Simulation summary

At the r2SCAN level, NbTi3Si2Ge2 (Pmm2) (+0.8% biaxial strain parallel to (001)) shows a unit-cell parameter a of 2.961 Å, a lattice parameter b of 8.499 Å, a unit-cell parameter c of 5.046 Å, a theoretical density of 5.726 g/cm3, a mean distance to the closest neighbouring atom of 2.702 Å and a minimum distance from Si to its nearest neighbors of 2.687 Å. According to SevenNet-l3i5 (machine-learned potential), HgMgSe2 (P3m1) (at 1 GPa) has a frequency of the lowest Γ-point optical mode (negative values denote imaginary frequencies) of 36.61 cm-1. According to PET-MAD-S 1.6+D3(BJ) (machine-learned potential), CdZn2O3 (I-4m2) (-0.75% biaxial strain in the (001) plane) has an atomic volume of 12.9 Å^3/atom. According to PBE, cubic perovskite BaMnO3 has a theoretical density of 6.597 g/cm3, a mean distance to the closest neighbouring atom of 2.125 Å, a unit-cell parameter a of 3.925 Å and an average nearest-neighbor distance at the 8-coordinate Ba site of 2.776 Å. Experiment gives BaMnO3 (β, hexagonal, P63/mmc) a density of 6.11 g/cm³ (X-ray density). According to PBE, intermetallic RuCo4Cu (C2/m) (+2.4% [100] uniaxial strain) has an atomic volume of 11.7 Å^3/atom. At the CHGNet 0.3.0 (machine-learned potential) level, the hafnium titanium vanadium oxide HfTi2VO8 (Pmmm) (+5.4% [010]/[001] shear strain) shows a strain energy per atom of 3.480 meV atom⁻¹ and a τ of 1.856 GPa. At the PET-OMat-S (machine-learned potential) level, the tungsten sulfide WS3 (P4/nmm) shows an atomic volume of 32.5 Å^3/atom. At the PBE level, the barium zirconium titanium oxide Ba2ZrTiO6 (P4/mmm) (-2% biaxial strain parallel to (110)) shows a unit-cell parameter a of 4.138 Å, a unit-cell parameter c of 8.070 Å, a theoretical density of 6.128 g/cm3, a mean distance to the closest neighbouring atom of 2.179 Å, a minimum distance from Zr to its nearest neighbors of 2.069 Å and a longest Zr–neighbour distance in the first coordination sphere of 2.109 Å.